Computed values

Within r2SCAN+rVV10, a 5-atom Ag cluster on bare CoSi2(111), ending in a Si-Co-Si trilayer (lowest heaped or upright form) is found to have a smallest Ag-Ag separation within the cluster of 2.71 Å, a shortest bond length to surface Si of 2.53 Å, a sum of the Bader charges of the cluster atoms of 0.08 e, a total Hirshfeld spin moment of the cluster of 0.0 Bohr magnetons and an adhesion energy relative to the free cluster frozen in its supported geometry (positive = bound) of 9.30 eV.